r²SCAN gives AgInTe (Pnma, No. 62) a density ρ of 6.95 g/cm3, an E_hull (compound itself excluded from the hull) of 169 meV/atom and a crystal binding energy relative to isolated atoms of 2.66 eV per atom.

r2SCAN+rVV10 gives Be₄O(SO₄)₃ (F4̄3c, No. 219) a density ρ of 1.95 g/cm3, an E_hull (compound itself excluded from the hull) of 48 meV/atom and a crystal binding energy relative to isolated atoms of 5.16 eV per atom.

r²SCAN predicts that CaGaSi (P6̄m2, No. 187) has a density ρ of 3.57 g/cm3, an E_hull (compound itself excluded from the hull) of 3 meV/atom, a crystal binding energy relative to isolated atoms of 3.73 eV per atom and an electronic DOS g(E_F) of 0.29 per eV per atom.

PBEsol predicts that NiCuZn (I4mm, No. 107) has a density ρ of 9.04 g/cm3 and an electronic DOS g(E_F) of 0.37 per eV per atom.

r2SCAN+rVV10 predicts that La2ZnSb4 (P-4m2) has a density ρ of 6.93 g/cm3, an E_hull (compound itself excluded from the hull) of -45 meV/atom, a crystal binding energy relative to isolated atoms of 3.99 eV per atom and an electronic DOS g(E_F) of 0.37 per eV per atom.

r²SCAN gives BaSrPt₂C₆ (P6mm, No. 183) a density ρ of 7.29 g/cm3, an E_hull (compound itself excluded from the hull) of 2 meV/atom, a crystal binding energy relative to isolated atoms of 6.47 eV per atom and an electronic DOS g(E_F) of 0.32 per eV per atom.

r²SCAN predicts that RbBiTi₂O₆ (R3m, No. 160) has a density ρ of 6.27 g/cm3, an E_hull (compound itself excluded from the hull) of 61 meV/atom and a crystal binding energy relative to isolated atoms of 5.53 eV per atom.

r2SCAN+rVV10 gives P₂Se₂S (C2, No. 5) a density ρ of 3.30 g/cm3, an E_hull (compound itself excluded from the hull) of 21 meV/atom and a crystal binding energy relative to isolated atoms of 3.21 eV per atom.